Simulation summary

[r²SCAN] Ba2AgAl (P21/m): imaginary part of the dielectric constant due to interband transitions at 0.5 eV = 50, imaginary part of the dielectric constant due to interband transitions at 0.75 eV = 36, imaginary part of the dielectric constant due to interband transitions at 1 eV = 22, imaginary part of the dielectric constant due to interband transitions at 1.25 eV = 20, imaginary part of the dielectric constant due to interband transitions at 1.5 eV = 18, imaginary part of the dielectric constant due to interband transitions at 2 eV = 14
[r²SCAN+rVV10] AuBi4Pt3Sr2 (P-4m2): CIELAB lightness L* = 76, CIELAB a* (+ red, − green) = 4, CIELAB b* = 8, C* = 9
[r²SCAN] GdInPd (P-62m): In quadrupolar coupling magnitude = 68.8 MHz, highest In NQR frequency = 11.4 MHz
[r²SCAN+rVV10] Cs5PtSb2 (R-3m): zz component of the Sb electric-field-gradient tensor in its principal axis system = -7.65 ×10²¹ V/m², Sb quadrupolar asymmetry parameter η_Q = 0.00, Sb quadrupolar coupling magnitude = 100 MHz, highest Sb NQR frequency = 30.1 MHz
[r²SCAN] Ti2VAl (Fm-3m): imaginary part of the dielectric constant due to interband transitions at 3 eV = 20, imaginary part of the dielectric constant due to interband transitions at 5 eV = 6.8
[r²SCAN] CuMgNaS2 (P2/c): Cu 3d orbital occupancy per atom = 9.7, VBM-referenced center of mass of the occupied Cu 3d partial DOS = -1.50 eV, S 3p orbital occupancy per atom = 5.2, VBM-referenced center of mass of the occupied S 3p partial DOS = -2.33 eV
[r²SCAN] CaPd5Si2 (Immm): Bader volume averaged over Ca sites = 13.8 Å³, Bader volume averaged over Pd sites = 18.8 Å³, Bader volume averaged over Si sites = 12.4 Å³
[r²SCAN] LaN2Ta (R-3m): T_lum (film thickness 10 nm) = 50 %, spectral width of the hyperbolic regime = 0.00 eV, mean imaginary dielectric constant ε₂ due to interband transitions at wavelengths of 800 to 2500 nm = 25